DFT results

When diffusion of the pair of substitutional Ti and a vacancy on Al sites along the Σ5 (210)[001] symmetric tilt grain boundary in L12 Al3Sc is calculated with DFT (PBEsol) (remark: not checked against measurements; not relaxed in its magnetic state), the energy of the defect at the boundary minus that of the same defect in bulk Al₃Sc is -1.26 eV.
We ran DFT (PBEsol) on diffusion of the pair of substitutional P and a vacancy on Al sites along the coincidence interface of Al3Sc(111) with Ti-terminated TiN(111) (matched at 1:4 surface cells, rotated by 0°, TiN strained by -3.4% and -3.4%) (remark: the same calculation in r2SCAN missed its lab check; an idealized interface) and found that its energy of the defect at the boundary minus that of the same defect in bulk Al₃Sc is -0.54 eV.